DFT results

r²SCAN+rVV10 run on H2O adsorbed on amorphous SiO2 with 4.1 F per nm², coverage 0.69 per nm², intact (remark: one small patch, and a learned potential made the glass; the surface is metastable, as it has a lower form) finished: deformation energy of the substrate = 0.05 eV, adsorbate distortion energy = 0.00 eV, adsorbate-slab interaction energy, excluding deformation energies = -0.43 eV, non-local van der Waals contribution to the adsorption energy = -0.11 eV, ΔE_ZPE on adsorption = 0.07 eV, highest harmonic vibrational frequency of the adsorbate = 3875 cm-1
r²SCAN+rVV10 run on adsorbed SiI4 on clean TiN(100), adsorbed as the whole molecule, 0.86 per square nanometre (remark: partly dissociated, with a bond stretched by over 18%; at best metastable, as a reacted form is lower in r2SCAN+rVV10) finished: deformation energy of the substrate = 1.11 eV, adsorbate distortion energy = 4.37 eV, adsorbate-slab interaction energy, excluding deformation energies = -9.04 eV, non-local van der Waals contribution to the adsorption energy = -0.90 eV, ΔE_ZPE on adsorption = -0.03 eV, highest harmonic vibrational frequency of the adsorbate = 333 cm-1
r²SCAN+rVV10 run on SiH2Cl2 adsorbed on 4H-SiC(0001), with one OH on each top Si atom, coverage 1.02 per nm², intact (remark: an idealized termination) finished: deformation energy of the substrate = 0.01 eV, adsorbate distortion energy = 0.00 eV, adsorbate-slab interaction energy, excluding deformation energies = -0.34 eV, non-local van der Waals contribution to the adsorption energy = -0.23 eV, ΔE_ZPE on adsorption = 0.01 eV, highest harmonic vibrational frequency of the adsorbate = 2291 cm-1
r²SCAN+rVV10 run on COS adsorbed on silicon (100)-(2×1) terminated with one H per dimer atom, adsorbed as the whole molecule, 0.85 per square nanometre (remark: at best metastable, as a reacted form is lower in r2SCAN+rVV10) finished: deformation energy of the substrate = 0.00 eV, adsorbate distortion energy = 0.00 eV, adsorbate-slab interaction energy, excluding deformation energies = -0.19 eV, non-local van der Waals contribution to the adsorption energy = -0.14 eV, ΔE_ZPE on adsorption = 0.01 eV, highest harmonic vibrational frequency of the adsorbate = 2104 cm-1
r²SCAN+rVV10 run on Mo(NtBu)2(NMe2)2 adsorbed on hydroxylated monoclinic ZrO2(-111), with 4.5 bridging OH per nm², adsorbed as the whole molecule, 0.56 per square nanometre (remark: a bond of the surface opens) finished: deformation energy of the substrate = 1.37 eV, adsorbate distortion energy = 2.26 eV, adsorbate-slab interaction energy, excluding deformation energies = -5.79 eV, non-local van der Waals contribution to the adsorption energy = -1.18 eV
r²SCAN+rVV10 run on O3 on a-HfO2 with 6.7 F per nm², adsorbed as the whole molecule, 0.84 per square nanometre (remark: the gap nearly closes, so it's sensitive to the cell and method; one small patch, and a learned potential made the glass; the surface is metastable, as it has a lower form) finished: deformation energy of the substrate = 0.58 eV, adsorbate distortion energy = 0.19 eV, adsorbate-slab interaction energy, excluding deformation energies = -1.79 eV, non-local van der Waals contribution to the adsorption energy = -0.20 eV, ΔE_ZPE on adsorption = 0.05 eV, highest harmonic vibrational frequency of the adsorbate = 1078 cm-1
r²SCAN+rVV10 run on Mo(CO)6 on clean Mo(110), adsorbed as the whole molecule, 0.89 per square nanometre (remark: partly dissociated, with a bond stretched by over 18%) finished: deformation energy of the substrate = 0.76 eV, adsorbate distortion energy = 6.19 eV, adsorbate-slab interaction energy, excluding deformation energies = -12.29 eV, non-local van der Waals contribution to the adsorption energy = -1.02 eV
r²SCAN+rVV10 run on AlMe2Cl adsorbed on amorphous InGaZnO4 with 6.9 OH per nm², adsorbed as the whole molecule, 0.86 per square nanometre (remark: one small patch, and a learned potential made the glass; the surface is metastable, as it has a lower form; a bond of the surface opens) finished: deformation energy of the substrate = 1.03 eV, adsorbate distortion energy = 0.79 eV, adsorbate-slab interaction energy, excluding deformation energies = -4.13 eV, non-local van der Waals contribution to the adsorption energy = -0.35 eV
r²SCAN+rVV10 run on SiMe2(NMe2)2 adsorbed on bare θ-TaN(0001), ending in Ta, adsorbed as the whole molecule, 1.12 per square nanometre (remark: the surface is metastable, as it has a lower form; at best metastable, as a reacted form is lower in r2SCAN+rVV10) finished: deformation energy of the substrate = 0.29 eV, adsorbate distortion energy = 4.03 eV, adsorbate-slab interaction energy, excluding deformation energies = -6.32 eV, non-local van der Waals contribution to the adsorption energy = -1.08 eV
r²SCAN+rVV10 run on EtOH adsorbed on hydroxylated α-Al2O3(0001), with 15.3 bridging OH per nm², adsorbed as the whole molecule, 0.73 per square nanometre finished: deformation energy of the substrate = 0.08 eV, adsorbate distortion energy = 0.04 eV, adsorbate-slab interaction energy, excluding deformation energies = -0.90 eV, non-local van der Waals contribution to the adsorption energy = -0.20 eV
r²SCAN+rVV10 run on H2 adsorbed on chlorinated rutile TiO2(110), with 2.6 terminal Cl and 2.6 bridging Cl per nm², coverage 0.87 per nm², intact finished: deformation energy of the substrate = 0.02 eV, adsorbate distortion energy = 0.00 eV, adsorbate-slab interaction energy, excluding deformation energies = -0.23 eV, non-local van der Waals contribution to the adsorption energy = -0.08 eV, ΔE_ZPE on adsorption = 0.10 eV, highest harmonic vibrational frequency of the adsorbate = 4266 cm-1
r²SCAN+rVV10 run on (benzene)(1,3-cyclohexadiene)ruthenium adsorbed on W(110), with half a layer of O in threefold hollows (2×1), adsorbed as the whole molecule, 0.88 per square nanometre (remark: at best metastable, as a reacted form is lower in r2SCAN+rVV10) finished: deformation energy of the substrate = 0.02 eV, adsorbate distortion energy = 0.03 eV, adsorbate-slab interaction energy, excluding deformation energies = -0.92 eV, non-local van der Waals contribution to the adsorption energy = -0.68 eV